[rev-vdW-DF2] sublimation 1/2 Zn2(C6H14O2PSe2)4(s) → ZnC12H28O4P2Se4(g) (C6H14O2PSe2 has SMILES CC(C)OP(=[Se])([Se-])OC(C)C), 2 formula units per primitive cell of the C2/c molecular crystal (remark: this method missed its lab check on differences between like compounds; this functional's sublimation energies depend on the pseudopotentials): sublimation energy at 0 K without ZPE = 154.7 kJ/mol, heat of sublimation at 298 K (approximated as static energy − 2RT) = 149.7 kJ/mol
[r2SCAN-D4//rev-vdW-DF2] solid Sc(C5HMe4)3 (C5HMe4 has SMILES Cc1c(C)c(C)[cH-]c1C), molecular crystal, space group R-3, 2 formula units per primitive cell, hypothetical packing copied from the Lu analogue (remark: the same calculation in rev-vdW-DF2 missed its lab check on differences between like compounds): sublimation energy at 0 K without ZPE = 133.1 kJ/mol, heat of sublimation at 298 K = 127.8 kJ/mol, static sublimation energy (D4 dispersion term only) = 91.7 kJ/mol